Calculated properties

With r2SCAN meta-GGA, we obtain for Se-doped InN (P63mc, 2.78% of N sites substituted, 8.9×10²⁰ cm⁻³) (periodic dopants in the neutral charge state, lattice vectors of the r2SCAN-relaxed undoped host, spin-orbit effects omitted) (remark: not checked against measurements) a band velocity at E_F normalised to the undoped value after correction for band folding by the dopant array of 1, a band-unfolding weight on the Fermi surface of 97 %, a site-projected band weight on Se (Fermi surface) of 1.0 % and a replaced-atom character of the undoped band at the Fermi surface of 1.7 %. With HSE06 on r2SCAN+rVV10 geometries, we obtain for 2H-MoS2 (P63/mmc) with O on 6.25% of the S sites (2.3×10²¹ cm⁻³) (bulk layered crystal, periodic array of neutral dopants, at the undoped r2SCAN+rVV10 lattice, no spin-orbit coupling) (remark: not checked against measurements) a doped-to-undoped conduction band velocity ratio at the filling level for one electron per dopant, corrected for supercell band folding of 0.81, an unfolded conduction-band spectral weight at the Fermi level expected for one electron per dopant of 89 %, a projection of the conduction band onto O atoms at the Fermi energy for one electron per dopant atom of 1.7 % and a contribution of the replaced host atom to the conduction band before doping, at the Fermi level for one electron per dopant of 1.8 %. With r2SCAN meta-GGA, we obtain for InGaZnO4 (R3m) with Br on 2.78% of the O sites (1.4×10²¹ cm⁻³) (crystal with Ga and Zn in separate layers, periodic array of neutral dopants, site beside 1 Ga and 3 Zn, at the undoped r2SCAN lattice, site symmetry m, no spin-orbit coupling) (remark: not checked against measurements) a band velocity at E_F normalised to the undoped value after correction for band folding by the dopant array of 1, a band-unfolding weight on the Fermi surface of 96 %, a site-projected band weight on Br (Fermi surface) of 1.2 % and a replaced-atom character of the undoped band at the Fermi surface of 1.2 %. Calculations on Zn2SnO4 (P4122) doped to 1.5×10²¹ cm⁻³ with Al on the Zn sublattice (6.25% of sites) (r2SCAN cell dimensions of the dopant-free crystal, periodic neutral dopants on 6-coordinate sites with O ligands, local point group 2, spin-orbit effects excluded) with r2SCAN meta-GGA (remark: not checked against measurements) yield a band velocity at E_F normalised to the undoped value after correction for band folding by the dopant array of 0.98, a band-unfolding weight on the Fermi surface of 98 %, a site-projected band weight on Al (Fermi surface) of 0.5 % and a replaced-atom character of the undoped band at the Fermi surface of 1.1 %. With TASK on r2SCAN geometries, we obtain for R3m InGaZnO4 with Pb substituted for 6.25% of the Zn atoms (7.7×10²⁰ cm⁻³) (Ga and Zn ordered into separate layers, periodic C_1h impurity centers in the neutral charge state, lattice vectors from r2SCAN before doping, SOC off) (remark: not checked against measurements) a doped-to-undoped conduction band velocity ratio at the filling level for one electron per dopant, corrected for supercell band folding of 0.92, an unfolded conduction-band spectral weight at the Fermi level expected for one electron per dopant of 91 %, a projection of the conduction band onto Pb atoms at the Fermi energy for one electron per dopant atom of 1.3 % and a contribution of the replaced host atom to the conduction band before doping, at the Fermi level for one electron per dopant of 0.5 %. With r2SCAN meta-GGA, we obtain for α-Ga2O3 (R-3c) with In on 1.56% of the Ga sites (6.5×10²⁰ cm⁻³) (periodic array of neutral dopants, at the undoped r2SCAN lattice, no spin-orbit coupling) (remark: not checked against measurements) a doped-to-undoped conduction band velocity ratio at the filling level for one electron per dopant, corrected for supercell band folding of 1, an unfolded conduction-band spectral weight at the Fermi level expected for one electron per dopant of 100 %, a projection of the conduction band onto In atoms at the Fermi energy for one electron per dopant atom of 1.5 % and a contribution of the replaced host atom to the conduction band before doping, at the Fermi level for one electron per dopant of 0.8 %. With TASK on r2SCAN geometries, we obtain for ZnTe (F-43m) with P on 1.56% of the Te sites (2.8×10²⁰ cm⁻³) (periodic array of neutral dopants, at the undoped r2SCAN+rVV10 lattice, no spin-orbit coupling) (remark: not checked against measurements) a band velocity at E_F normalised to the undoped value after correction for band folding by the dopant array of 0.98, a band-unfolding weight on the Fermi surface of 96 %, a site-projected band weight on P (Fermi surface) of 2.2 % and a replaced-atom character of the undoped band at the Fermi surface of 1.3 %. Calculations on CdS:In (wurtzite, P6₃mc) with In replacing 1.39% of the Cd atoms (2.8×10²⁰ cm⁻³) (ordered neutral dopants, r2SCAN+rVV10 lattice parameters of the pristine host, spin-orbit coupling neglected) with TASK on r2SCAN geometries (remark: not checked against measurements) yield a band velocity at E_F normalised to the undoped value after correction for band folding by the dopant array of 0.89, a band-unfolding weight on the Fermi surface of 75 %, a site-projected band weight on In (Fermi surface) of 12 % and a replaced-atom character of the undoped band at the Fermi surface of 0.7 %.